First-principles data

[r²SCAN+rVV10] free-standing (111) slab of polar orthorhombic (Pca21) ZrO2 with 2 cation layers, polarization along c, 1 OH⁻ adsorbed on the positive surface and 1 H⁺ on the negative surface per 46 Å² cell (remark: not checked against measurements; sensitive to the arrangement of H; the k-mesh can miss a band edge): ionization energy at the positive polar face = 6.55 eV, IP (P⁻ surface) = 6.23 eV, electron affinity (EA) on the face with positive polarisation charge = 2.52 eV, EA of the negatively polarized surface = 2.20 eV, calculated band gap (counting any surface states) = 4.03 eV
[r²SCAN+rVV10] free-standing (100) slab of polar orthorhombic (Pca21) HfO2 with 6 cation layers, polar axis ∥ c, biaxial strain ε = -3%, uncapped (remark: not checked against measurements; the k-mesh can miss a band edge): average ionization potential of the two surfaces = 7.97 eV, average electron affinity (EA) of the top and bottom surfaces = 3.52 eV, calculated band gap (counting any surface states) = 4.45 eV
[r²SCAN+rVV10] free-standing (110) slab of polar orthorhombic (Pca21) Hf0.5Zr0.5O2 with 8 cation layers, [001] polar axis, Hf and Zr on alternating atomic planes, HCl adsorbed on both surfaces at 3 per 37 Å² each (remark: the same calculation in HSE06 missed its lab check; sensitive to the arrangement of H; the k-mesh can miss a band edge): average bulk-referenced IP of the two surfaces = 8.68 eV